## Ti4Mo3 (Cm, No. 8)
PET-MAD-S 1.6 (machine-learned potential) results
volume: 16.4 Å^3/atom

## Cu4AlInS6 (Cm, No. 8), +2% uniaxial strain along [001]
PBEsol results
volume: 18.6 Å^3/atom